First-principles data

Calculations on CsRb3TlBr5 in P1 with hybrid DFT (HSE06) yield a calculated bandgap of 4.74 eV.
Calculations on Zn3HgCd3Se7 in R3m with DFT (r2SCAN) yield a cell volume per atom of 26.2 Å3/atom.